Calculated properties

Crystal & Space group & Theory & Average electron effective mass [m_0] \\
\hline
LiHfPtAl & F$\bar{4}$3m, #216 & r2SCAN+rVV10 & 1.66 \\